rev-vdW-DF2 run on Hg2 Rh1 [No. 123] finished: E_f = 0.02 eV per atom; vs experimental value: formation enthalpy -13.6 kcal/mol, or -0.197 eV/atom (vapour pressure)
HSE06 hybrid DFT run on O6 Sr2 Ti1 V1 [No. 139] finished: calculated min. direct gap = 1.89 eV, mass density = 5.30 g/cm3, energy relative to competing phases = 16 meV atom⁻¹
r²SCAN+U+rVV10 run on Tl3CuBr6 [P21/c] finished: mass density = 6.54 g/cm3, energy relative to competing phases = 15 meV atom⁻¹
r2SCAN meta-GGA run on W5Si3-type V₅Si₃ (411) surface finished: γ_surf = 2.63 J/m^2
r2SCAN meta-GGA run on Ac1 In1 O3 [No. 185] finished: elastic shear modulus = 46 GPa, E = 124 GPa
r²SCAN+U ΔSCF, scaled to measurement run on Ba3B2N4 [Pm-3m] finished: estimated E_abs (Ce³⁺, lowest 4f→5d) = 2.54 eV
r2SCAN meta-GGA run on Ba1 Hf2 O6 Pb1 (211) surface [No. 225] finished: γ_surf = 1.34 J/m^2
r2SCAN meta-GGA run on Al1 O6 Te1 Tl1 (112̄0) surface [No. 150] finished: γ_surf = 1.07 J/m^2
r2SCAN meta-GGA run on BeZn2Si3As6 [Fdd2], (101) surface (remark: may be polar) finished: γ_surf = 0.95 J/m^2
r2SCAN meta-GGA run on Eu2 O7 Pa2 [No. 227] (remark: the magnetic order is undecided) finished: magnetic moment per atom = 1.18 μ_B/atom
r2SCAN meta-GGA run on Ag1 In2 Th4 Zr1 (411) surface [No. 140] finished: γ_surf = 1.21 J/m^2
r2SCAN meta-GGA run on Si [No. 12] finished: weighted surface energy of the Wulff shape = 0.73 J/m^2, Wulff area fraction of the main facet family = 65 %, ECS flatness = 3.44, elongation of the equilibrium crystal habit = 1.04, sphericity (Wulff construction) = 0.70, nanoparticle formation energy (size 5 nm) = 0.263 eV per atom; vs experimental value: Si (Fd-3m): surface energy 1.24 J/m²
r2SCAN meta-GGA run on MgHfPt5 [P4/mmm], (112) surface finished: workfunction = 4.81 eV
r2SCAN meta-GGA run on Bi1 K1 Na11 Nb3 O16 [No. 5] finished: mass density = 4.20 g/cm3, energy relative to competing phases = 17 meV atom⁻¹, energy of cohesion = 4.68 eV per atom
r²SCAN+rVV10 run on Bi4 O4 Se3 [No. 38] finished: atomic volume = 19.5 Å³/atom
r²SCAN+rVV10 run on Al1 Ge1 O6 Sb1 [No. 102] finished: bulk modulus = 241 GPa